PbGeTe$_4$ (space group I422) by r2SCAN+SOC → formation energy 0.01 eV per atom
Ca$_4$CsAs$_3$ (space group P4/mmm) by DFT (PBEsol) → formation energy -0.91 eV per atom